Computed values

| Compound | System | Theory | Remark | Result |
|---|---|---|---|---|
| otherwise bare Si(001)-(2×1) strained +1.5% in plane | reaction SiH2Cl* → SiH2* + Cl* (decomposition of an adsorbed fragment; the group's Cl moves to a surface Si atom that is three or more bonds from its site, and its Si atom bonds to a surface Si atom that is two bonds from its site) at the two atoms of one dimer (Si-SiH2Cl and Si-Cl), lateral cell area of 2.44 nm² | transition-state theory on r²SCAN+rVV10 | this method missed its lab check on barriers; a bare dimer is flat rather than buckled in some state; on this stretched face a flat dimer may be lower; the path was followed in a higher electronic state | log10 of the rate constant in s⁻¹ from the start of the path at 400 °C 5.8; log10 of the rate constant in s⁻¹ from the start of the path at 600 °C 7.2; log10 of the rate constant in s⁻¹ from the start of the path at 800 °C 8.1; log10 of the rate constant in s⁻¹ from the start of the path at 1000 °C 8.8 |
| otherwise H-covered Si0.5Ge0.5(001)-2×1, strained to the lattice of Si (−2.0%) | reaction Ge2H6(g) → GeH3* + GeH3* (dissociative adsorption; GeH3 goes to the Si atom and GeH3 to the Ge atom) at the two atoms of one dimer (bare Si and bare Ge), 2.36 nm² cell | transition-state theory on HSE06-D3(BJ)//r²SCAN+rVV10 with a ωB97M-V cluster correction | r2SCAN+rVV10 missed its lab check on barriers; a lower path may exist; one random arrangement of the alloy | log₁₀ of the first-order rate constant for reaction from the adsorbed state, in s⁻¹, at 800 °C 7.9; log₁₀ of the first-order rate constant for reaction from the adsorbed state, in s⁻¹, at 1000 °C 8.6 |
| α-cristobalite SiO2(101) with 4.9 single silanols per nm² | reaction O-HfBr3* + H2O → O-HfBr2(OH)* + HBr (co-reactant's ligand exchange; following O-H* + HfBr4 → O-HfBr3* + HBr; the grafted Hf is bonded to one O and one OH of the surface), 1.63 nm² cell | transition-state theory on r²SCAN+rVV10 | this method missed its lab check on barriers; the products lie above the transition state | log₁₀ of the first-order rate constant for reaction from the adsorbed state, in s⁻¹, at 400 °C 7.1 |